Simulation summary

triclinic HgNbSe₃ (mercury niobium selenide) (space group P1) / r²SCAN+rVV10 (remark: the magnetic order is undecided) / net magnetization 0.18 μB per atom
trigonal Ge₂N (space group P-3) / r²SCAN / net magnetization 0.00 μB per atom
tetragonal Cu₃RuO₅ (copper ruthenium oxide) (space group P4/nmm) / r²SCAN / net magnetization 0.00 μB per atom
tetragonal Ti₃Nb₂Mn₅ intermetallic (space group I4/m) / r²SCAN / net magnetization 0.20 μB per atom